First-principles data

DFT (LDA) run on Nb (Im-3m) finished: Fermi-level density of states = 1.530 states/eV per atom, average Fermi velocity = 5.781 10⁵ m/s
DFT-PBEsol run on rutile HfO2 (remark: doubtful) finished: unit-cell edge length c = 3.215 angstrom, average Hf-site bond length (6 nearest neighbors) = 2.089 angstrom
DFT-PBE run on LaAlPAs (P3m1) (remark: doubtful: the gap is so narrow that the bands may be crossed or inverted) finished: calculated band-gap energy = 0.1 eV
DFT (r2SCAN) run on NbP (P-6m2) finished: electronic density of states near the Fermi level (within about 0.2 eV) = 0.233 states/eV per atom, average Fermi velocity = 3.405 10⁵ m/s
DFT-PBE run on DyCo12Ga (Fm-3c) finished: unit cell dimension a = 11.22 angstrom
r²SCAN+rVV10 run on CsCl-type CsAu (Pm-3m) finished: Hill-averaged shear modulus G_H = 9.17 GPa, aggregate Young's modulus Y (VRH) = 23.28 GPa, single-crystal elastic constant C11 = 24.62 GPa, single-crystal elastic constant C12 = 12.90 GPa, single-crystal elastic constant C44 = 12.39 GPa
DFT (r2SCAN) run on Rb2PtCl4 (P4/mmm), on the lattice of Cs2PtCl4 finished: softest optical mode frequency at q = 0 (negative if unstable) = 45.76 cm-1
DFT-PBE run on HfZr2TaO8 (Amm2) (remark: doubtful: a missing or small moment may come from starting with too little spin, or none) finished: electronic density of states near the Fermi level (within about 0.4 eV) = 0.351 states/eV per atom